[HSE06 on r2SCAN+rVV10 geometries] 5-ML WSe2 with AbA/CaC/AcA/CbC/BcB interlayer registry, stacking notation starts at the bottom, capitals mark anions (remark: not checked against measurements): atom-averaged electrostatic potential of layer 2 minus that of layer 1 (counting from the bottom) = 51.1 mV, atom-averaged electrostatic potential of layer 3 minus that of layer 2 (counting from the bottom) = 0.2 mV, atom-averaged electrostatic potential of layer 4 minus that of layer 3 (counting from the bottom) = -44.8 mV, atom-averaged electrostatic potential of layer 5 minus that of layer 4 (counting from the bottom) = -8.2 mV
[optB86b-vdW] 5-layer stack of MoS2 in AbA BcB AbA BcB CbC stacking, stacking notation starts at the bottom, capitals mark anions (remark: not checked against measurements): atom-averaged electrostatic potential of layer 2 minus that of layer 1 (counting from the bottom) = -48.8 mV, atom-averaged electrostatic potential of layer 3 minus that of layer 2 (counting from the bottom) = 56.7 mV, atom-averaged electrostatic potential of layer 4 minus that of layer 3 (counting from the bottom) = -58.5 mV, atom-averaged electrostatic potential of layer 5 minus that of layer 4 (counting from the bottom) = -9.2 mV